DFT results

## rutile (TiO2), V_{O}, net spin 1 μB at charge +1 and 2 μB at charge 0
HISS results
remark: depends on the cell's size; the host also self-traps holes; from an extrapolated curve; such barriers missed their lab check, and real ones can be far lower
classical capture barrier from the configuration-coordinate curves (hole capture at charge 0): 1.30 eV
Marcus capture barrier (hole capture at charge 0): 1.25 eV